Computed values

DFT-HSE06 gives Mg2Hg2SSe3 (R3m, no. 160) a unit cell dimension a of 4.245 Å, a c of 41.44 Å, a calculated density of 5.535 g/cm3, an average nearest-neighbor distance ⟨d_NN⟩ of 2.567 Å, a shortest Se–neighbor distance in the first coordination shell of 2.578 Å and a longest Se–neighbour distance in the first coordination sphere of 2.670 Å.